First-principles data

Sc₂GaAlO₆ (space group R3) by PBEsol => static εr 17.0
LuNbO₄ (lutetium niobate) (space group P-4m2), 4 GPa by PBEsol => volume per atom 10.8 Å³ per atom
CsScI4 (space group Cmmm) by r²SCAN => cell length a 11.71 Å, unit-cell parameter b 11.78 Å, lattice constant c 4.417 Å, mass density 3.735 g/cm^3, mean nearest-neighbour (NN) spacing 3.026 Å
Sr₂TiSnO₆ (space group P4/mmm) by PET-OMAD-S (machine-learned potential) => volume per atom 12.6 Å³ per atom